Computed values

At the r²SCAN level, interstitial N at the Σ5 (310)[001] STGB in CaF2-type NiSi2 (lowest-energy site, one solute atom per 0.92 nm²) shows an atomic volume of the N solute (Voronoi) of 12.9 Å^3.